DFT results

We ran r²SCAN on an O atom (bonded to 1 In, 1 Ga and 2 Zn; 3.38 Å from the defect) at interstitial H (charge -1; as H on metal; nearest metals Zn at 1.6 Å, In at 1.9 Å, Zn at 2.6 Å, Ga at 3.0 Å and In at 3.3 Å) in amorphous InGaZnO4 (remark: such values missed their lab check; a learned potential made the glass; usually not the lowest form at this charge) and found that its quadrupole coupling C_Q of ¹⁷O is 3.28 MHz and its field-gradient asymmetry η is 0.79.